First-principles data

gas-phase reaction MnCp(CO)2(NMe3) → MnCp(CO)2 + NMe3; a collision-limit estimate on PBE0-D3(BJ) (remark: not checked against measurements; a ground state's spin is unsure; at the collision or kT/h limit); upper-limit estimate of log10(k∞ / s⁻¹) at T = 400 °C 13.1
gas-phase reaction SeMe(NMe2) → SeMe + NMe2; a collision-limit estimate on r²SCAN-D4//PBE0-D3(BJ) (remark: not checked against measurements); upper-limit estimate of log10(k∞ / s⁻¹) at T = 200 °C -0.8; upper-limit estimate of log10(k∞ / s⁻¹) at T = 300 °C 2.6; upper-limit estimate of log10(k∞ / s⁻¹) at T = 400 °C 5.0
gas-phase reaction SiFCl3 → SiCl3 + F; a collision-limit estimate on r²SCAN-D4//PBE0-D3(BJ) (remark: not checked against measurements); upper-limit estimate of log10(k∞ / s⁻¹) at T = 200 °C -51.2; upper-limit estimate of log10(k∞ / s⁻¹) at T = 300 °C -39.2; upper-limit estimate of log10(k∞ / s⁻¹) at T = 400 °C -30.8
gas-phase reaction In(NMe2)(OH)2 → In(NMe2)(OH) + OH; a collision-limit estimate on r²SCAN-D4//PBE0-D3(BJ) (remark: not checked against measurements); upper-limit estimate of log10(k∞ / s⁻¹) at T = 200 °C -17.1; upper-limit estimate of log10(k∞ / s⁻¹) at T = 300 °C -10.9; upper-limit estimate of log10(k∞ / s⁻¹) at T = 400 °C -6.6
gas-phase reaction BiH2(NEt2) → BiH2 + NEt2; a collision-limit estimate on r²SCAN-D4//PBE0-D3(BJ) (remark: not checked against measurements); upper-limit estimate of log10(k∞ / s⁻¹) at T = 200 °C 3.6; upper-limit estimate of log10(k∞ / s⁻¹) at T = 300 °C 6.1; upper-limit estimate of log10(k∞ / s⁻¹) at T = 400 °C 7.9
gas-phase reaction Al(Me-amd)3 → Al(Me-amd)2 + Me-amd, Me-amd: N,N'-dimethylacetamidinato; a collision-limit estimate on ωB97M-V//PBE0-D3(BJ) (remark: not checked against measurements); upper-limit estimate of log10(k∞ / s⁻¹) at T = 200 °C -32.1; upper-limit estimate of log10(k∞ / s⁻¹) at T = 300 °C -22.9; upper-limit estimate of log10(k∞ / s⁻¹) at T = 400 °C -16.4
gas-phase reaction Ge(SiH3)Cl3 → Ge(SiH3)Cl2 + Cl; a collision-limit estimate on ωB97M-V//PBE0-D3(BJ) (remark: not checked against measurements); upper-limit estimate of log10(k∞ / s⁻¹) at T = 200 °C -23.8; upper-limit estimate of log10(k∞ / s⁻¹) at T = 300 °C -16.6; upper-limit estimate of log10(k∞ / s⁻¹) at T = 400 °C -11.5
gas-phase reaction Ta(tBu)Cl4 → TaCl4 + tBu; a collision-limit estimate on CCSD(T)//PBE0-D3(BJ) (remark: not checked against measurements); upper-limit estimate of log10(k∞ / s⁻¹) at T = 200 °C -0.8; upper-limit estimate of log10(k∞ / s⁻¹) at T = 300 °C 2.7; upper-limit estimate of log10(k∞ / s⁻¹) at T = 400 °C 5.2
gas-phase reaction GeMe3(NEtMe) → GeMe2(NEtMe) + Me; a collision-limit estimate on ωB97M(2)//PBE0-D3(BJ) (remark: not checked against measurements); upper-limit estimate of log10(k∞ / s⁻¹) at T = 200 °C -17.6; upper-limit estimate of log10(k∞ / s⁻¹) at T = 300 °C -11.3; upper-limit estimate of log10(k∞ / s⁻¹) at T = 400 °C -6.9
gas-phase reaction BiMe2(SH) → BiMe2 + SH; a collision-limit estimate on ωB97M(2)//PBE0-D3(BJ) (remark: not checked against measurements); upper-limit estimate of log10(k∞ / s⁻¹) at T = 200 °C -10.2; upper-limit estimate of log10(k∞ / s⁻¹) at T = 300 °C -5.4; upper-limit estimate of log10(k∞ / s⁻¹) at T = 400 °C -2.0
the gas-phase reaction HfF4(AsH3) → HfF4 + AsH3; a collision-limit estimate on r²SCAN-D4//PBE0-D3(BJ) (remark: not checked against measurements; at the collision or kT/h limit); upper-limit estimate of log10(k∞ / s⁻¹) at T = 200 °C 13.0
the gas-phase reaction HfF3(OH) → HfF2(OH) + F; a collision-limit estimate on r²SCAN-D4//PBE0-D3(BJ) (remark: not checked against measurements); upper-limit estimate of log10(k∞ / s⁻¹) at T = 200 °C -55.7; upper-limit estimate of log10(k∞ / s⁻¹) at T = 300 °C -43.0; upper-limit estimate of log10(k∞ / s⁻¹) at T = 400 °C -34.1
the gas-phase reaction SiI3 → SiI2 + I; a collision-limit estimate on CCSD(T)//PBE0-D3(BJ) (remark: not checked against measurements); upper-limit estimate of log10(k∞ / s⁻¹) at T = 200 °C 0.4; upper-limit estimate of log10(k∞ / s⁻¹) at T = 300 °C 3.2; upper-limit estimate of log10(k∞ / s⁻¹) at T = 400 °C 5.2
gas-phase reaction Cr(CO)5 → Cr(CO)4 + CO; a collision-limit estimate on r²SCAN-D4//PBE0-D3(BJ) (remark: not checked against measurements); upper-limit estimate of log10(k∞ / s⁻¹) at T = 200 °C -1.6; upper-limit estimate of log10(k∞ / s⁻¹) at T = 300 °C 1.9; upper-limit estimate of log10(k∞ / s⁻¹) at T = 400 °C 4.3
gas-phase reaction WCl5(NH2) → WCl5 + NH2; a collision-limit estimate on PBE0-D3(BJ) (remark: not checked against measurements; spin-orbit coupling is treated only roughly); upper-limit estimate of log10(k∞ / s⁻¹) at T = 200 °C -5.6; upper-limit estimate of log10(k∞ / s⁻¹) at T = 300 °C -1.5; upper-limit estimate of log10(k∞ / s⁻¹) at T = 400 °C 1.5
the gas-phase reaction TeH(NEt2) → TeH + NEt2; a collision-limit estimate on PBE0-D3(BJ) (remark: not checked against measurements; spin-orbit coupling is treated only roughly); upper-limit estimate of log10(k∞ / s⁻¹) at T = 200 °C 0.7; upper-limit estimate of log10(k∞ / s⁻¹) at T = 300 °C 3.7; upper-limit estimate of log10(k∞ / s⁻¹) at T = 400 °C 5.7